| crystal | space group | functional | result |
|---|---|---|---|
| cubic CoNiZnGe (cobalt nickel zinc germanide) | F4̄3m | r2SCAN | ħω_p 6.15 eV; RMS Fermi velocity 8.12 ×10⁵ m/s; ρλ 10.9 ×10⁻¹⁶ Ω m²; transport spin polarization P_t 60 % |
| orthorhombic Au1 Ba1 La1 Se1 Te2 | Cmcm | HSE06 | calculated minimum direct band gap 1.73 eV; calculated electronic band gap E_g with SOC included 1.33 eV; calculated smallest direct gap including spin–orbit coupling (SOC) 1.57 eV |
| triclinic MgTi₃V₅O₁₆ (magnesium titanium vanadium oxide) | P1 | r²SCAN+U shifted to the HSE06 gap | refractive index at 589 nm at 54° to the c axis 1.67; refractive index at 589 nm at 44° to the c axis 2.29; refractive index at 589 nm in a direction 24° from the b axis 2.82 |
| tetragonal Zn-Al compound Zn₄Al | I4/m | r2SCAN | orbital-resolved DOS at E_F for Zn 3d (eV⁻¹ per Zn atom) 0.011; orbital-resolved DOS at E_F for Al 3p (eV⁻¹ per Al atom) 0.34 |